[LAK ΔSCF on r²SCAN geometries] InGaZnO₄ in a low-density amorphous state at 4.75 g/cm³, Ga atom (neighbours O at 1.82, 1.84 and 1.88 Å; H at 1.73 Å; nearest metal Zn at 2.96 Å; 1.7 Å from the defect) at an O vacancy holding one H (charge +1; as H on metal; the missing O was bonded to 2 Ga and 1 Zn; nearest metals Ga at 1.7 Å, Ga at 1.9 Å, Zn at 2.3 Å, Ga at 3.6 Å and In at 3.8 Å) (remark: not checked against measurements; a learned potential made the glass; without the cell's charged background, about 0.2 eV higher per unit of positive charge): Ga 2p core-level shift (CLS) from the mean Ga binding energy in the pristine film = 0.58 eV